First-principles data

## SiOCH model surface of methylated a-SiO2 (2.8 Si-CH3/nm², 1.4 OH/nm²), reaction O-H* + Ta(NMe2)5 → O-Ta(NMe2)4* + HNMe2 (Ta(NMe2)5 = pentakis(dimethylamido)tantalum) at a full inhibitor layer of (dimethylamino)trimethylsilane (bound by SiMe3(NMe2) + H* → SiC3H9* + C2H7N; 0.7 per nm²), 1.45 nm² supercell, gas pressure 10 Pa
transition-state theory on ωB97M-V//r2SCAN+rVV10 results
remark: not checked against measurements; one patch of a glass that a learned potential made; the slab may have a lower form; with estimated vibrations
log10 of the net rate per site in s⁻¹ at 150 °C, ignoring competing reactions: -3.5
log10 of the net rate per site in s⁻¹ at 250 °C, ignoring competing reactions: -3.2
log10 of the net rate per site in s⁻¹ at 350 °C, ignoring competing reactions: -3.0

## Al2O3 (amorphous, bare surface), reaction Ru(EtCp)2 → Ru(EtCp)* + EtCp* (Ru(EtCp)2 = bis(ethylcyclopentadienyl)ruthenium), 1.11 nm² supercell, gas pressure 10 Pa
transition-state theory on optB88-vdW//r2SCAN+rVV10 results
remark: r2SCAN+rVV10 missed its lab check on sticking probabilities; includes a rearrangement of the surface; one patch of a glass that a learned potential made; the product can fall back, so it assumes a further step that takes 1 s; the saddle covers only part of the step
log10 of the net rate per site in s⁻¹ at 150 °C, ignoring competing reactions: -19.7
log10 of the net rate per site in s⁻¹ at 250 °C, ignoring competing reactions: -15.8
log10 of the net rate per site in s⁻¹ at 350 °C, ignoring competing reactions: -13.5
log10 of the net rate per site in s⁻¹ at 450 °C, ignoring competing reactions: -13.3

## TiN(100) (clean surface), reaction HfCl4 → HfCl3* + Cl* at a full inhibitor layer of acetylacetone (enol) (bound by Hacac → C5H7O2* + ½ H2; 3.4 per nm²), 1.78 nm² supercell, gas pressure 10 Pa
transition-state theory on r2SCAN+rVV10 results
remark: not checked against measurements; from a constrained structure, not a true saddle; the product can fall back, so it assumes a further step that takes 1 s; with estimated vibrations
log10 of the net rate per site in s⁻¹ at 150 °C, ignoring competing reactions: -13.7
log10 of the net rate per site in s⁻¹ at 250 °C, ignoring competing reactions: -13.6
log10 of the net rate per site in s⁻¹ at 350 °C, ignoring competing reactions: -13.5

## non-crystalline HfO2 with 6.7 surface OH groups per square nanometer, reaction O-H* + Hf(NMe2)4 → O-Hf(NMe2)3* + HNMe2 (Hf(NMe2)4 = tetrakis(dimethylamido)hafnium) at a full inhibitor layer of butylamine (bound by BuNH2 + OH* → C4H10N* + H2O; 4.2 per nm²), 1.19 nm² supercell, gas pressure 10 Pa
transition-state theory on r2SCAN+rVV10 results
remark: not checked against measurements; a surface atom is drawn up, over an unknown barrier; an unconfirmed saddle; one patch of a glass that a learned potential made; with estimated vibrations
log10 of the net rate per site in s⁻¹ at 150 °C, ignoring competing reactions: -25.9
log10 of the net rate per site in s⁻¹ at 250 °C, ignoring competing reactions: -22.0
log10 of the net rate per site in s⁻¹ at 350 °C, ignoring competing reactions: -19.3

## pristine Ru(0001), reaction SiH3(NiPr2) → SiH3* + NiPr2* (SiH3(NiPr2) = (diisopropylamino)silane) at a full inhibitor layer of butanethiol (bound by BuSH → C4H9S* + ½ H2; 5.7 per nm²), less one molecule per cell,, 1.57 nm² supercell, gas pressure 10 Pa
transition-state theory on r2SCAN+rVV10 results
remark: not checked against measurements; from a constrained structure, not a true saddle; the final products' energy is unknown; the inhibitors move aside, over an unknown barrier; with estimated vibrations
log10 of the net rate per site in s⁻¹ at 150 °C, ignoring competing reactions: -22.5
log10 of the net rate per site in s⁻¹ at 250 °C, ignoring competing reactions: -18.4
log10 of the net rate per site in s⁻¹ at 350 °C, ignoring competing reactions: -15.6

## pristine Cu(111), reaction Hf(NMe2)4 → C8H23HfN4* + H* (by C-H scission; Hf(NMe2)4 = tetrakis(dimethylamido)hafnium) at a full inhibitor layer of ethanethiol (bound by EtSH → C2H5S* + ½ H2; 6.1 per nm²), less one molecule per cell,, 1.48 nm² supercell, gas pressure 10 Pa
transition-state theory on r2SCAN+rVV10 results
remark: not checked against measurements; a product has no bond to the surface, and might desorb; an unconfirmed saddle; assumes that the H is carried off; with estimated vibrations
log10 of the net rate per site in s⁻¹ at 150 °C, ignoring competing reactions: -12.7
log10 of the net rate per site in s⁻¹ at 250 °C, ignoring competing reactions: -11.3
log10 of the net rate per site in s⁻¹ at 350 °C, ignoring competing reactions: -10.3

## pristine Mo(110), reaction MoO2(acac)2 → C10H13MoO6* + H* (by C-H scission; MoO2(acac)2 = bis(acetylacetonato)dioxomolybdenum) at a full inhibitor layer of acetylacetone (enol) (bound by Hacac → C5H7O2* + ½ H2; 3.3 per nm²), 1.54 nm² supercell, gas pressure 10 Pa
transition-state theory on rev-vdW-DF2//r2SCAN+rVV10 results
remark: not checked against measurements; a product has no bond to the surface, and might desorb; an unconfirmed saddle; with estimated vibrations
log10 of the net rate per site in s⁻¹ at 150 °C, ignoring competing reactions: -20.8
log10 of the net rate per site in s⁻¹ at 250 °C, ignoring competing reactions: -17.8
log10 of the net rate per site in s⁻¹ at 350 °C, ignoring competing reactions: -15.8

## pristine W(110), reaction Hf(NMe2)4 → C8H23HfN4* + H* (by C-H scission; Hf(NMe2)4 = tetrakis(dimethylamido)hafnium) at a full inhibitor layer of aniline (bound by aniline → C6H6N* + ½ H2; 2.0 per nm²), 1.48 nm² supercell, gas pressure 10 Pa
transition-state theory on rev-vdW-DF2//r2SCAN+rVV10 results
remark: not checked against measurements; assumes that the H is carried off; its electronic state is in doubt; with estimated vibrations
log10 of the net rate per site in s⁻¹ at 150 °C, ignoring competing reactions: -2.1
log10 of the net rate per site in s⁻¹ at 250 °C, ignoring competing reactions: -3.0
log10 of the net rate per site in s⁻¹ at 350 °C, ignoring competing reactions: -3.6

## amorphous Si3N4 with 4.3 NH2 and 4.3 NH per nm², reaction N-H* + HfCp(NMe2)3 → N-Hf(C5H5)(NMe2)2* + HNMe2 (HfCp(NMe2)3 = (cyclopentadienyl)tris(dimethylamido)hafnium) at a full inhibitor layer of pivalic acid (bound by tBuCOOH + NH2* → C5H9O2* + NH3; 3.4 per nm²), 1.16 nm² cell, gas at 10 Pa
transition-state theory on HSE06-D3(BJ)//r2SCAN+rVV10 results
remark: not checked against measurements; from a constrained structure, not a true saddle; its edge-sharing tetrahedra may be unusually reactive; one patch of a glass that a learned potential made; the final products' energy is unknown; the slab has a lower form; with estimated vibrations
log10 of the net rate per site in s⁻¹ at 150 °C, ignoring competing reactions: -120.2
log10 of the net rate per site in s⁻¹ at 250 °C, ignoring competing reactions: -98.1
log10 of the net rate per site in s⁻¹ at 350 °C, ignoring competing reactions: -83.0

## hydroxylated m-ZrO2(-111) with 4.5 bridging OH/nm², reaction [C4H9S]* + Ru(tmm)(CO)3 → [C4H9S]Ru(tmm)(CO)2* + CO (Ru(tmm)(CO)3 = tricarbonyl(trimethylenemethane)ruthenium) at a full inhibitor layer of butanethiol (bound by BuSH + OH* → C4H9S* + H2O; 3.0 per nm²), 1.33 nm² supercell, gas pressure 10 Pa
transition-state theory on HSE06-D3(BJ)//r2SCAN+rVV10 results
remark: not checked against measurements; an unconfirmed saddle; with estimated vibrations
log10 of the net rate per site in s⁻¹ at 150 °C, ignoring competing reactions: -13.0
log10 of the net rate per site in s⁻¹ at 250 °C, ignoring competing reactions: -10.6
log10 of the net rate per site in s⁻¹ at 350 °C, ignoring competing reactions: -9.0